Computed values

Within PBE0-D3(BJ)//ωB97X-D3(BJ), the gas-phase ligand exchange SiBr(CH3)3 + Al(CH3)3 → Si(CH3)4 + Al(CH3)2Br (remark: not checked against measurements) is found to have a molar reaction enthalpy Δ_rH at T = 298 K of -62.4 kJ/mol. SiH2FN(CH3)2 + HF → SiHF2N(CH3)2 + H2 (gas-phase protonolysis) was studied in ωB97M-V//ωB97X-D3(BJ), where its molar reaction enthalpy Δ_rH at T = 298 K equals -145.9 kJ/mol, its reaction Gibbs energy Δ_rG at 100 °C and 1 bar equals -139.2 kJ/mol, its reaction Gibbs energy Δ_rG at 200 °C and 1 bar equals -137.5 kJ/mol, its reaction Gibbs energy Δ_rG at 300 °C and 1 bar equals -136.1 kJ/mol and its reaction Gibbs energy Δ_rG at 400 °C and 1 bar equals -134.7 kJ/mol. Within ωB97M-V//ωB97X-D3(BJ), the gas-phase reaction Rh(C5H4CH3)(C6H8) + CH3SH → Rh(CH3S)(C6H8) + C5H5CH3 (MeCpH: 1-methylcyclopentadiene, chd: 1,3-cyclohexadiene) (remark: this method missed its lab check on transition metals' reaction enthalpies) is found to have a molar reaction enthalpy Δ_rH at T = 298 K of 127.0 kJ/mol, a reaction Gibbs energy Δ_rG at 100 °C and 1 bar of 119.6 kJ/mol, a reaction Gibbs energy Δ_rG at 200 °C and 1 bar of 117.7 kJ/mol, a reaction Gibbs energy Δ_rG at 300 °C and 1 bar of 115.8 kJ/mol and a reaction Gibbs energy Δ_rG at 400 °C and 1 bar of 114.1 kJ/mol. SiH2INH2 + NH3 → SiH2(NH2)2 + HI (gas-phase protonolysis) was studied in ωB97M-V//ωB97X-D3(BJ), where its molar reaction enthalpy Δ_rH at T = 298 K equals 23.5 kJ/mol, its reaction Gibbs energy Δ_rG at 100 °C and 1 bar equals 25.0 kJ/mol, its reaction Gibbs energy Δ_rG at 200 °C and 1 bar equals 25.2 kJ/mol, its reaction Gibbs energy Δ_rG at 300 °C and 1 bar equals 25.2 kJ/mol and its reaction Gibbs energy Δ_rG at 400 °C and 1 bar equals 25.1 kJ/mol. the gas-phase reaction HfI3 → HfI2 + I was studied in optB88-vdW//PBE0-D3(BJ) (remark: not checked against measurements), where its enthalpy change for the reaction at 298 K equals 352.2 kJ/mol. the gas-phase protolysis ScHBr2 + H2 → ScH2Br + HBr was studied in PBE0-D3(BJ)//ωB97X-D3(BJ) (remark: the same calculation in ωB97M-V missed its lab check on transition metals' reaction enthalpies), where its molar reaction enthalpy Δ_rH at T = 298 K equals 217.1 kJ/mol. Within r²SCAN-D4//ωB97X-D3(BJ), the gas-phase oxidative addition of CH4 to Ru(CH2CHCH2)2 to form RuH(CH2CHCH2)2(CH3) (remark: the same calculation in ωB97M-V missed its lab check on transition metals' reaction enthalpies; a species has a lower, rearranged form) is found to have a molar reaction enthalpy Δ_rH at T = 298 K of -15.1 kJ/mol. Within r²SCAN-D4//ωB97X-D3(BJ), the gas-phase protolysis Ni(CH2CHCH2)Cp + CH3SH → Ni(CH2CHCH2)(CH3S) + CpH (remark: the same calculation in ωB97M-V missed its lab check on transition metals' reaction enthalpies) is found to have a molar reaction enthalpy Δ_rH at T = 298 K of 84.0 kJ/mol. the gas-phase protolysis Co(EtCp)2 + N2H4 → Co(NH2NH)(EtCp) + EtCpH (EtCpH: 1-ethylcyclopentadiene) was studied in PW6B95-D3(BJ)//ωB97X-D3(BJ) (remark: the same calculation in ωB97M-V missed its lab check on transition metals' reaction enthalpies), where its molar reaction enthalpy Δ_rH at T = 298 K equals 107.8 kJ/mol. Within PW6B95-D3(BJ)//ωB97X-D3(BJ), the gas-phase insertion Ti(CH3)2Cp2 + SiF2 → Ti(SiF2CH3)(CH3)Cp2 (remark: the same calculation in ωB97M-V missed its lab check on transition metals' reaction enthalpies) is found to have a molar reaction enthalpy Δ_rH at T = 298 K of -224.9 kJ/mol. Within PW6B95-D3(BJ)//ωB97X-D3(BJ), the gas-phase oxidative addition of SiH4 to IrH(PF3)3 to form IrH2(SiH3)(PF3)3 (remark: the same calculation in ωB97M-V missed its lab check on transition metals' reaction enthalpies) is found to have a molar reaction enthalpy Δ_rH at T = 298 K of -137.4 kJ/mol. the gas-phase protolysis SnH(CH3)3 + H2 → SnH2(CH3)2 + CH4 was studied in CCSD(T)//ωB97X-D3(BJ), where its molar reaction enthalpy Δ_rH at T = 298 K equals -28.2 kJ/mol. the gas-phase ligand exchange Ir(acac)(CO)2 + TiCl4 → IrCl(CO)2 + Ti(acac)Cl3 (acac: acetylacetonate) was studied in PW6B95-D3(BJ)//ωB97X-D3(BJ) (remark: not checked against measurements), where its molar reaction enthalpy Δ_rH at T = 298 K equals 53.3 kJ/mol. the metathesis reaction TaI5 + TiCl4 → TaClI4 + TiCl3I in the gas phase was studied in ωB97M-V//ωB97X-D3(BJ) (remark: not checked against measurements), where its molar reaction enthalpy Δ_rH at T = 298 K equals -6.3 kJ/mol, its reaction Gibbs energy Δ_rG at 100 °C and 1 bar equals -13.7 kJ/mol, its reaction Gibbs energy Δ_rG at 200 °C and 1 bar equals -15.9 kJ/mol, its reaction Gibbs energy Δ_rG at 300 °C and 1 bar equals -18.0 kJ/mol and its reaction Gibbs energy Δ_rG at 400 °C and 1 bar equals -20.2 kJ/mol. Within PBE0-D3(BJ)//ωB97X-D3(BJ), the gas-phase oxidative addition Ir(MeCp) + Cl2 → Ir(MeCp)Cl2 (remark: the same calculation in ωB97M-V missed its lab check on transition metals' reaction enthalpies; strong spin-orbit coupling is left out) is found to have a molar reaction enthalpy Δ_rH at T = 298 K of -591.3 kJ/mol. the gas-phase protolysis WH2Cp2 + CH3CH2OH → WH2(CH3CH2O)Cp + CpH was studied in ωB97M-V//ωB97X-D3(BJ) (remark: this method missed its lab check on transition metals' reaction enthalpies), where its molar reaction enthalpy Δ_rH at T = 298 K equals 122.1 kJ/mol, its reaction Gibbs energy Δ_rG at 100 °C and 1 bar equals 108.1 kJ/mol, its reaction Gibbs energy Δ_rG at 200 °C and 1 bar equals 105.1 kJ/mol, its reaction Gibbs energy Δ_rG at 300 °C and 1 bar equals 102.2 kJ/mol and its reaction Gibbs energy Δ_rG at 400 °C and 1 bar equals 99.4 kJ/mol.